Calculated properties

1. Ba2VS4 [P21/m], neutral S vacancy (site 1 of 3), 28-atom cell: r2SCAN average outward displacement of the defect's nearest neighbors 0.136 Å, maximum change in position of a host atom 0.295 Å
2. C2BiO3 [C2/m, no. 12], neutral C monovacancy, 36-atom cell: r²SCAN+D3(BJ) (remark: doubtful: the result may have an error that comes from the set-up or the analysis) average outward displacement of the defect's nearest neighbors -0.868 Å
3. Y2SiMoO8 [C2, no. 5], neutral Y monovacancy (site 1 of 2), 24-atom cell: r2SCAN average outward displacement of the defect's nearest neighbors 0.159 Å, maximum change in position of a host atom 0.371 Å
4. Hg2Zn5S6Se [P1, no. 1], neutral Zn monovacancy (site 3 of 5), 28-atom cell: r2SCAN average outward displacement of the defect's nearest neighbors -0.066 Å, maximum change in position of a host atom 0.191 Å